| Compound | Space group | Functional | Remark | Result |
|---|---|---|---|---|
| Y2NiAuC | P4/mmm, no. 123 | MACE-MPA-0 (machine-learned potential) | - | elastic constant C44 32.28 GPa; Poisson's ratio (Hill average) 0.308; longitudinal speed of sound in a polycrystal 4.566 km/s; transverse speed of sound in a polycrystal 2.405 km/s; elastic Debye temperature 302.6 K |
| InPO2 | R-3m, no. 166 | SevenNet-l3i5 (machine-learned potential) | doubtful: it relaxed to a cell whose proportions differ from the given one's by over 8% | elastic constant C44 21.92 GPa; Poisson's ratio (Hill average) 0.380; longitudinal speed of sound in a polycrystal 5.459 km/s; transverse speed of sound in a polycrystal 2.405 km/s; elastic Debye temperature 324.3 K |
| In3Al5P6Bi2 | R3m, no. 160 | PET-MAD-S 1.6 (machine-learned potential) | - | elastic constant C44 25.36 GPa; Poisson's ratio (Hill average) 0.304; longitudinal speed of sound in a polycrystal 4.751 km/s; transverse speed of sound in a polycrystal 2.523 km/s; elastic Debye temperature 287.3 K |
| MgGa3 | Pm-3m, no. 221 | DFT-r2SCAN | - | elastic constant C44 13.04 GPa; Poisson's ratio (Hill average) 0.391; longitudinal speed of sound in a polycrystal 3.791 km/s; transverse speed of sound in a polycrystal 1.607 km/s; elastic Debye temperature 207.7 K |
| PdCuIn4 | P4/mmm | DFT-PBEsol | - | elastic constant C44 31.36 GPa; Drude plasma energy (mean over directions) 7.295 eV; Drude plasma energy (in the basal plane) 7.450 eV; Drude plasma energy (along c) 6.975 eV; resistivity times mean free path, ρλ (mean over directions) 10.72 10⁻¹⁶ Ω m²; resistivity times mean free path, ρλ (in the basal plane) 10.32 10⁻¹⁶ Ω m² |
| TaIr2Cu | I4/mmm, no. 139 | PET-OMat-S (machine-learned potential) | - | elastic constant C44 131.9 GPa; Poisson's ratio (Hill average) 0.332; longitudinal speed of sound in a polycrystal 4.653 km/s; transverse speed of sound in a polycrystal 2.336 km/s; elastic Debye temperature 318.1 K |
| SrB2C2 | I4/mcm, no. 140 | PET-MAD-S 1.6 (machine-learned potential) | - | elastic constant C44 49.17 GPa; highest zone-centre vibration of the computed cell 1302 cm⁻¹; Poisson's ratio (Hill average) 0.221; longitudinal speed of sound in a polycrystal 8.260 km/s; transverse speed of sound in a polycrystal 4.945 km/s; elastic Debye temperature 715.7 K |
| NaZnAsO4 | I-4 | SevenNet-0 (machine-learned potential) | - | elastic constant C44 20.58 GPa; Poisson's ratio (Hill average) 0.340; longitudinal speed of sound in a polycrystal 4.417 km/s; transverse speed of sound in a polycrystal 2.174 km/s; elastic Debye temperature 290.6 K |